gaseous AlMe(tBu), name: (tert-butyl)(methyl)aluminium
functional: binary-encounter-Bethe (BEB) theory on G0W0 levels//ωB97X-D3(BJ)
remark: not checked against measurements
total electron-impact ionization cross section Q_ion(8 eV): 0.194 Å²
total electron-impact ionization cross section Q_ion(10 eV): 0.775 Å²
total electron-impact ionization cross section Q_ion(12 eV): 1.55 Å²
total electron-impact ionization cross section Q_ion(15 eV): 3.73 Å²
total electron-impact ionization cross section Q_ion(20 eV): 8.29 Å²
total electron-impact ionization cross section Q_ion(30 eV): 14.4 Å²